Simulation summary

We ran transition-state theory on optB88-vdW//r2SCAN+rVV10 on the reaction [C4H7O]* + HfCl4 → Cl* + [C4H7O]HfCl3* at a full inhibitor layer of butanal (bound by butanal → C4H7O* + ½ H2; 5.6 per nm²) on TiN(100) (clean surface) (A = 1.78 nm², P = 10 Pa) (remark: not checked against measurements; from a constrained structure, not a true saddle; in the adsorbed product the ligand only bridges to the surface; the product can fall back, so it assumes a further step that takes 1 s; with estimated vibrations) and found that its log10 of the net rate per site in s⁻¹, ignoring competing reactions (150 °C) is -14.5, its log10 of the net rate per site in s⁻¹, ignoring competing reactions (250 °C) is -14.2 and its log10 of the net rate per site in s⁻¹, ignoring competing reactions (350 °C) is -14.0.

We ran HSE06 on HfNi3 [P63/mmc] (r2SCAN structure) and found that its mean Fermi velocity is 5.01 ×10⁵ m/s.

When gaseous WClBr2 (name: dibromochlorotungsten) is calculated with ωB97M-V//ωB97X-D3(BJ), the W 5d share of the orbital emptied by vertical ionization is 73 %, the Cl 3p share of the orbital emptied by vertical ionization is 16 %, the Br 4p share of the orbital emptied by vertical ionization is 9 % and the root-mean-square radius of the orbital emptied by vertical ionization is 1.6 Å.

When (cyclopentadienyl)tris(dimethylamido)hafnium adsorbed on a full inhibitor layer of hexafluoroacetylacetone (enol) (bound by Hhfac + NH2* → C5HO2F6* + NH3; 1.7 per nm²) on amorphous Si3N4 with surface densities of 4.3 NH2 and 4.3 NH per nm² (1.16 nm² of surface per supercell) is calculated with transition-state theory on optB88-vdW//r2SCAN+rVV10 (remark: not checked against measurements; one patch of a glass that a learned potential made; the slab has a lower form; with estimated vibrations), the log10 of the rate constant of molecular desorption in s⁻¹ (150 °C) is 9.4, the log10 of the rate constant of molecular desorption in s⁻¹ (250 °C) is 11.3 and the log10 of the rate constant of molecular desorption in s⁻¹ (350 °C) is 12.5.

We ran r2SCAN ΔSCF on r2SCAN+rVV10 geometries on a surface Si atom (bonded to O and 2 Si, and to O of the adsorbate; 1.4 Å below the adsorbate-free surface's top heavy atom) beside reacted acetic acid (inserted into a surface Si-Si bond) on Si(100)-(2×1):H,OH with one of each on every dimer and all OH along the same edge of the row (surface coverage 0.85 nm⁻²) (remark: other products may be lower) and found that its core-level Si 2p3/2 binding energy (from the vacuum level of the adsorbate-free surface, calibrated to one measured line) is 105.26 eV, its core-level Si 2p3/2 binding-energy shift (relative to the substrate's own line) is 1.69 eV, its initial-state part of the Si 2p3/2 shift (relative to the substrate's own line) is 0.94 eV and its final-state (screening) part of the Si 2p3/2 shift (relative to the substrate's own line) is 0.75 eV.

We ran PBE0-D3(BJ)//ωB97X-D3(BJ) on the ionizing collision of an electron with a free NF2Br molecule producing NF2 + Br⁺ + 2e (remark: not checked against measurements) and found that its thermochemical threshold energy at 0 K is 12.70 eV.

We ran ωB97X-D3(BJ) on gaseous RuI(CO)3⁺ (singlet, cation of: tricarbonyliodoruthenium) and found that its largest C-Ru-I angle is 162 degrees.

We ran transition-state theory on optB88-vdW//r2SCAN+rVV10 on the reaction C8H17S* → C8H16 + SH* at a full inhibitor layer of 1-octanethiol (bound by OctSH + OH* → C8H17S* + H2O; 4.5 per nm²) on amorphous Al2O3 with 7.2 OH per nm² (1.11 nm² cell) (remark: r2SCAN+rVV10 missed its lab check on layers' densities and losses; one patch of a glass that a learned potential made; the slab has a lower form; with estimated vibrations) and found that its log10 of the rate constant of the forward reaction in s⁻¹ (250 °C) is -6.4.

We ran ωB97X-D3(BJ) on the gas-phase oxidative addition RhCp(CO) + SiH2Cl2 → Rh(SiH2Cl)CpCl(CO) and found that its Hirshfeld charge on the Rh in the product is 0.29 e.

When gaseous SnCl3(SMe) (name: trichloro(methanethiolato)tin) is calculated with binary-encounter-Bethe (BEB) theory on Hartree-Fock orbitals with an ωB97M-V threshold (remark: not checked against measurements), the total electron-impact ionization cross section at 10 eV is 0.0254 Å², the total electron-impact ionization cross section at 12 eV is 0.395 Å², the total electron-impact ionization cross section at 15 eV is 2.19 Å², the total electron-impact ionization cross section at 20 eV is 6.68 Å², the total electron-impact ionization cross section at 30 eV is 12.7 Å² and the total electron-impact ionization cross section at 50 eV is 17.4 Å².

We ran transition-state theory on optB88-vdW//r2SCAN+rVV10 on the reaction MoO2Cl2 → MoOCl2* + O* on Ru(0001) with 1 ML of H in fcc hollow sites (A = 1.01 nm², P = 10 Pa) (remark: r2SCAN+rVV10 missed its lab check on sticking probabilities; another reaction may be faster) and found that its log10 of the rate constant of the reaction from the adsorbed state in s⁻¹ (250 °C) is 0.8.

We ran dielectric-dependent r2SCAN hybrid on r2SCAN geometries on In_Si at the C-core 90° Shockley partial in the basal plane of CSi [P6_3mc, hexagonal] (4H polytype, Burgers vector 1/3⟨1-100⟩, line along ⟨11-20⟩, glide plane (0001), core structure: glide set, with the double-period reconstruction, one defect per 12.3 Å of line) (remark: the same calculation in r2SCAN missed its lab check in Si) and found that its binding energy to the dislocation (positive if they attract, charge -1) is 1.20 eV.